Formula  Symmetry  Functional  Result
rhombohedral AsPb<sub>4</sub>Se<sub>3</sub>  #166  isotropic Eliashberg theory in r²SCAN  superconducting temperature by isotropic Eliashberg theory 4.9 K
monoclinic Bi<sub>2</sub>ClGaSe<sub>4</sub>  #12  DFT-r2SCAN  formation energy -0.59 eV/atom